DFT results

Formula; Case; Method; Remark; Result
gaseous SbH2(NiPr2); name: (diisopropylamido)dihydridoantimony; ωB97M-V//ωB97X-D3(BJ); -; "N 2p share of the orbital emptied by vertical ionization 72 %; C 2p share of the orbital emptied by vertical ionization 14 %; H 1s share of the orbital emptied by vertical ionization 8 %; root-mean-square radius of the orbital emptied by vertical ionization 1.7 Å"
amorphous oxide of Ga and Zn in the atomic ratio 1:5; O atom (bonded to 1 Ga and 2 Zn at 1.86 to 1.95 Å), defect-free, melt-quenched sample 6; r²SCAN with semicore states; "such values missed their lab check; a learned potential made the glass"; quadrupole coupling C_Q of ¹⁷O 4.49 MHz